Computed values

Task: estimate the r²SCAN+rVV10 on rescaled rev-vdW-DF2 geometries result for interstitial O in the subsurface of Co/Si-terminated CoSi(100) (the most weakly bound atom of an adsorbed layer of 10.3 O atoms/nm² (8 per cell), with the others left on the surface, most stable site 2.15 to 4.3 Å deep) (remark: the same calculation in rev-vdW-DF2 missed its lab check on pure metals; the slab may have a lower magnetic state; reference state: metastable, as a structure with a displaced host atom lies lower).
Answer: energy relative to O on the surface 3.10 eV

Q: What does r²SCAN+rVV10 give for a free-standing (001) film of 6 cation layers cut from polar orthorhombic (Pca21) ZrO2 (polar axis c, 1×2 cell, with 2 × (OH⁻ added on the positive face and H⁺ added on the negative face), doped with 1 Ca for Zr and 1 O vacancy per 53 Å² cell, dopants in the outermost cation layer at the polarization's positive face) (remark: not checked against measurements; the doped film is only metastable)?
A: The solution energy (taking up rock-salt CaO and giving off monoclinic ZrO2) is -0.455 eV per Ca.

Task: estimate the DFT-PBEsol result for the band of the antisymmetric C-H stretch of CH3 bonded to Si (6 modes per cell) at the reacting site after the step SiMe3(NMe2) → SiMe3* + NMe2* on Mo(110), with half a layer of O in threefold hollows (2×1) (1.1 nm² cell) (remark: such values missed their lab check in r2SCAN+rVV10; the product may have lower forms).
Answer: harmonic wavenumber (intensity-weighted mean) 3028 cm-1

Task: estimate the RPBE//rev-vdW-DF2 result for the reaction Ti(cyclo[CCHCHCHCH])Cl3* → TiCl3* + cyclo[CCHCHCHCH]* on Si-terminated C49-TiSi2(021) (axes a < c < b) (remark: the saddle has no imaginary mode on a rigid slab; a much lower path may exist; DFT didn't follow the whole path).
Answer: activation barrier from the adsorbed reactant 1.45 eV

Q: What does r²SCAN with semicore states give for an O atom (bonded to 3 Ga at 1.84 to 1.94 Å) (the 3rd highest in coupling of 3 such) in Ga2O3 in the amorphous phase (defect-free, quenched sample 7) (remark: such values missed their lab check; a learned potential made the glass)?
A: The quadrupole coupling C_Q of ¹⁷O is 4.47 MHz.

Q: What does HSE06 on r²SCAN geometries give for fluorine-doped cubic SrTiO3 (space group Pm-3m), 4.17% O-site substitution, 2.1×10²¹ cm⁻³ (periodic array of neutral dopants, at the undoped r2SCAN lattice, no spin-orbit coupling) (remark: not checked against measurements; forms that distort the whole host were lower; unreliable, as the coarse k-mesh may polarize the carriers falsely)?
A: The magnetic moment per dopant is 0.17 μB, the magnetic moment on F is 0.00 μB and the magnetic moment on F's neighbors is 0.02 μB.

Task: estimate the PW6B95-D3(BJ)//ωB97X-D3(BJ) result for the product complex of the gas-phase ligand exchange PtCl2(CO)2 + In(CH3)3 → Pt(CH3)Cl(CO)2 + In(CH3)2Cl (singlet) (remark: not checked against measurements).
Answer: enthalpy at 298 K relative to the separated reactants -162.0 kJ/mol

Q: What does r²SCAN+rVV10//rev-vdW-DF2 give for the surface reaction CC(O)CO_ads → CCO_ads + CO_ads over Ir(100) (remark: the same calculation in rev-vdW-DF2 missed its lab check)?
A: The activation barrier from the adsorbed reactant is 0.16 eV.

Task: estimate the rev-vdW-DF2 result for an ordered monolayer of the thiol C4H10S (R-SH → RS* + H*, R = butyl, H* on a surface anion) on clean (10-10) facet of GaN (2.43 molecules per nm², 2 per cell) (remark: this kind of calculation missed its lab check; such changes were mostly too negative).
Answer: change in work function on coating (the step in the vacuum level, with no band bending) -0.88 eV

Task: estimate the ωB97M-V/SMD//B3LYP-D4 result for the aqueous oxidation of the Si-Si bond of SiH(OSiH3)(SiH3)-SiH3 (a cluster model of silicon's native oxide) by H2O2 with HF (3 further explicit waters, etchant at 1 mol/L, its parts already together, multistep oxidation) (remark: this method missed its lab check; in ωB97M-V/SMD it lies below a neighboring minimum, so is no barrier from that side).
Answer: Gibbs energy of the first transition state relative to the separated reactants (Si-O forms and 2 H transfers, 25 °C) 72.4 kJ/mol

Task: estimate the r²SCAN on r²SCAN+rVV10 geometries result for an O atom (in C5MoO5; bonded to C; O-C 1.13 Å) of reacted Mo(CO)6 (split into C5MoO5 (on Pt) and CO (on Pt)) on pristine platinum (111) substrate (coverage 0.94 per nm²) (remark: other products may be lower).
Answer: Bader charge of O (ground state) -1.08 e

Task: estimate the r²SCAN+rVV10 result for the etch step (*O)3Si(OCH3) + HF(g) + NH3(g) → (*O)2SiF(OCH3) + *OH + NH3(g) (HF breaking the Si-O back bond, with NH3 as the proton's relay) on α-cristobalite SiO2(101) surface with 4.9 OCH3 groups per nm² (1.63 nm² cell) (remark: this method missed its lab check on barriers; a better way to the gas may need less).
Answer: overall barrier (largest rise from any state to a later one, desorption included) 1.45 eV